[r2SCAN meta-GGA] TaVC (space group P2/m): B0 = 249 GPa
[r2SCAN+D4] Nb3SiTe6 (space group Pnma): crystal density = 6.74 g cm⁻³, energy above the convex hull of competing phases = -2 meV atom⁻¹, DOS at EF = 0.35 per eV per atom [expt.: density 6.991 g/cm³ (orthorhombic, single crystal, calculated from X-ray cell)]
[r2SCAN meta-GGA] stannite Cu2ZnGeS4 (space group I-42m): crystal density = 4.41 g cm⁻³, energy above the convex hull of competing phases = -1 meV atom⁻¹, atomization energy per atom = 3.68 eV atom⁻¹ [expt.: density 4.354 g/cm³ (stannite, 300 K, X-ray)]
[HSE06 hybrid DFT] ordered BeGeAs0.5P1.5 (space group C2): calculated band gap = 1.5 eV
[r2SCAN meta-GGA] MgPd8Sb2 (space group P4/mmm): formation energy per atom = -0.3 eV atom⁻¹
[r2SCAN meta-GGA] Ca2Hf7O16 (space group R-3): self-trapped electron level depth = 2.28 eV, stabilization energy due to electron self-trapping = 1.08 eV
[r2SCAN meta-GGA] Ti3Ga2C2(0001) surface (space group P-3m1): surface energy per unit area = 1.1 J m⁻²
[HSE06 hybrid DFT] CsPO2NH (space group R-3): calculated direct band gap = 6.88 eV
[r2SCAN meta-GGA] NaBa3NbO6 (space group R-3c): magnetization M = 0.0 μB/atom
[r2SCAN+U] tetragonal La2CoO4 (space group I4/mmm): maximum atomic magnetic moment μ_max = 2.44 Bohr magnetons, μ0M = 0.00 T, energy change from FM to the most stable non-FM ordering = -141 meV per magnetic atom [expt.: La2CoO4 (phase not stated): ordered moment 2.9 μB (single crystal, for Co, same in both magnetic phases, not corrected for zero-point reduction, neutron diffraction)]
[r2SCAN meta-GGA] Ca5FeSi6O18 (space group P-1) (remark: the magnetic order is undecided): maximum atomic magnetic moment μ_max = 3.47 Bohr magnetons, μ0M = 0.12 T, energy change from FM to the most stable non-FM ordering = 0.0 meV per magnetic atom
[r2SCAN meta-GGA] Y4N3 (space group R-3m): volume per atom = 17 Å³/atom
[r2SCAN, from the Fermi surface] MnNi4Ga3 (space group R-3m): mean plasma energy ħω_p = 5.20 eV
[r2SCAN+rVV10] Ca3Rh2Bi3 (space group Cmcm): magnetization M = 0.0 μB/atom
[r2SCAN meta-GGA] K3InP2 (space group Ibam): magnetization M = 0.0 μB/atom
[r2SCAN meta-GGA] TaVGeC (space group P-3m1): formation energy per atom = -0.5 eV atom⁻¹